Computed values

## cubic diindium trioxide, Tc_In, minimum-energy configuration at every charge state
r2SCAN results
remark: not checked against measurements
transition level above valence band (+3/+2): 0.26 eV
pressure coefficient of the transition level's height above the valence band (+3/+2): -29 meV/GPa
pressure coefficient of the transition level's depth below the conduction band (+3/+2): 63 meV/GPa

## wurtzite AlN(0001) sandwiched between short-circuited Hf(0001) electrodes, 8 cation planes thick, hcp Hf strained to fit the film, single domain
r2SCAN+rVV10 results
remark: not checked against measurements; an interface reacted
out-of-plane electric field in the film (negative if it opposes the polarization): 2.4 MV/cm

## a-InGaZnO₄ cooled at a rate of 270 × 10¹² K/s, Zn atom (neighbours O at 1.99, 2.00, 2.05 and 2.05 Å; nearest metal Zn at 2.94 Å), non-defective cell, melt-quench realization 4
r2SCAN ΔSCF results
remark: not checked against measurements; a learned potential made the glass
core-level Zn 2p binding-energy shift (relative to its element's mean in the defect-free film): 0.10 eV

## single Pd adatom at an A-type step on Pd(111)
transition-state theory on PBEsol results
remark: the same calculation in r2SCAN+rVV10 missed its lab check on barriers
rate per path of descending the step by a hop (25 °C): 9.7 s⁻¹
rate per path of descending the step by a hop (100 °C): 1800 s⁻¹
rate per path of descending the step by a hop (250 °C): 720000 s⁻¹
rate per path of descending the step by a hop (400 °C): 2e+07 s⁻¹